Calculated properties

| compound | symmetry | functional | remark | ΔE_mix vs. F-43m NbMnNiAl and F-43m NbMnNiGa [meV per atom] |
|---|---|---|---|---|
| Nb2Mn2Ni2AlGa | P-4m2 | PET-OMat-S (machine-learned potential) | - | -0.910 |
| Nb4Mn4Ni4Al3Ga | P-43m | HSE12 | doubtful: it includes the strain energy of another functional's geometry | -0.248 |